Computed values

compound & case & functional & remark & result \\
\hline
clean Mo(110) & Hf atom (bonded to 4 O, and to Mo of the surface) of intact adsorbed Hf(OiPr)4, θ = 0.65 nm⁻² & PBEsol ΔSCF on r²SCAN+rVV10 geometries & not checked against measurements; less sure for a transition metal in a compound & core-level Hf 4f7/2 binding-energy shift (relative to Hf bonded to 4 O in gaseous Hf(OiPr)4, after adding the adsorbate-free surface's work function) -1.04 eV \\
pristine monoclinic HfO2(001) & Hf atom (bonded to 3 N and 5 C, and to 2 O of the surface) of intact adsorbed HfCp(NMe2)3, θ = 0.95 nm⁻² & HSE06 ΔSCF on r²SCAN+rVV10 geometries & not checked against measurements; the surface is metastable, as it has a lower form; partly dissociated, with a bond stretched by over 18%; a bond of the surface opens; less sure for a transition metal in a compound & Hf 4f7/2 CLS (reference: Hf coordinated to 3 N and 5 C in a free CpHf(NMe2)3 molecule) 0.91 eV \\
Cl-terminated Si0.5Ge0.5(100)-(2×1) (one Cl per dimer atom) & Hf atom (in C8H24HfN4; bonded to 4 N, and to Cl of the surface) of reacted Hf(NMe2)4 (turned into C8H24ClHfN4 (with Cl from the slab, on Si)), θ = 0.82 nm⁻² & HSE06 ΔSCF on r²SCAN+rVV10 geometries & not checked against measurements; one random arrangement of the alloy; other products may be lower; less sure for a transition metal in a compound & Hf 4f7/2 binding energy shift relative to Hf bonded to 4 N in gas-phase Hf(NMe2)4 0.50 eV \\
α-cristobalite SiO2(101) with 2.4 OSiMe3 and 2.4 OH per nm² & Hf atom (in a molecule with no bond to the surface; bonded to 3 N and 5 C) of intact adsorbed HfCp(NMe2)3, coverage 0.61 per nm² & r²SCAN ΔSCF on r²SCAN+rVV10 geometries & not checked against measurements; one of several forms of this termination; less sure for a transition metal in a compound & Hf 4f7/2 CLS (reference: Hf coordinated to 3 N and 5 C in a free CpHf(NMe2)3 molecule) -0.70 eV; initial-state part of the Hf 4f7/2 shift (relative to Hf bonded to 3 N and 5 C in gaseous HfCp(NMe2)3) -0.12 eV; final-state (screening) part of the Hf 4f7/2 shift (relative to Hf bonded to 3 N and 5 C in gaseous HfCp(NMe2)3) -0.58 eV \\